Computed values

formula & symmetry & system & functional & Bader charge of the Ba atom in charge state -1 [e] \\
\hline
cubic ordered Ga0.25Al0.75P & P-43m & Ba-for-Al substitution, chemically ordered alloy & r²SCAN & 1.29 \\